Simulation summary

Formula; System; Theory; Remark; Energy of molecular adsorption, with negative values meaning bound [eV]
Ru (0001), bare; "RuO4 adsorbed on a full inhibitor layer of butanoic acid (bound by nPrCOOH → C4H7O2* + ½ H2; 6.3 per nm²), slab cell with a surface area of 1.57 nm²"; optB88-vdW//r²SCAN+rVV10; "not checked against measurements; it binds more strongly between the inhibitors; the adsorbed precursor is ionized, so this holds only at about one per cell"; -0.86
bare TiN(100); "MoO2Cl2 adsorbed on a full inhibitor layer of butanoic acid (bound by nPrCOOH → C4H7O2* + ½ H2; 5.6 per nm²), 1.78 nm² cell"; optB88-vdW//r²SCAN+rVV10; "not checked against measurements; the adsorbed precursor is ionized, so this holds only at about one per cell"; -0.82